Simulation summary

crystal & symmetry & theory & average high-frequency dielectric constant & directionally averaged long-wavelength refractive index \\
\hline
triclinic RbCl$_{3}$ & P$\bar{1}$ & EV93 & 2.703 & 1.644 \\
hexagonal LiBa$_{2}$CuP$_{2}$ & P$\bar{6}$m2 & HLE16 & 7.792 & 2.791 \\